Calculated properties

## trigonal CrN$_{3}$NbTi (P$\bar{3}$m1), P$\bar{3}$m1-ordered, unlike-pair fraction 0%
GGA-PBE results
magnetization M: 0.37 μ_B/atom

## rhombohedral N$_{8}$PbSi$_{5}$ (R$\bar{3}$m), at the lattice parameters of GeSi$_{5}$N$_{8}$
GGA-PBE results
calculated smallest direct gap: 1.389 eV

## antiperovskite Cr$_{3}$NPt
GGA-PBEsol results
average volume per atom: 10.9 Å³/atom

## TlGaBiI (P63mc)
PET-OMAD-S (machine-learned potential) results
E$_{form}$: -0.01 eV per atom

## ZB indium(III) phosphide, under biaxial strain of -2% in the (001) plane
PBE+D4 results
directional harmonic mean hole mass ⟨1/m$_{h}$*⟩⁻¹: 0.127 m_0
strain energy: 5.690 meV per atom
half-trace of the in-plane stress tensor (compression negative): -1.816 GPa
expt.: unstrained InP (F-43m): hole mass 0.6 m_e (298 K, density-of-states)

## trigonal SnO$_{2}$ (stannic oxide) (P3$_{2}$21)
WC results
CBM effective mass: 0.31 m_0
expt.: SnO2 (P42/mnm): electron mass 0.3 m_e (density-of-states)

## orthorhombic O$_{10}$Sn$_{3}$Ti$_{2}$ (Cmmm), [001], [010] shear strain component = +4.5%
GGA-PBE results
CBM effective mass: 0.76 m_0

## orthorhombic CdMgSe$_{4}$Sn$_{2}$ (Cmmm)
GGA-PBEsol results
electronic DOS in a window of about ±0.2 eV centered on the Fermi energy: 0.155 states/eV per atom